## thallium pyrovanadate (P-3m1), valence-band holes
HSE06 with spin–orbit coupling results
highest power factor over relaxation time (300 K): 3.4 ×10¹⁰ W/(m K² s)
highest power factor over relaxation time (600 K): 9.8 ×10¹⁰ W/(m K² s)
highest power factor over relaxation time (900 K): 18 ×10¹⁰ W/(m K² s)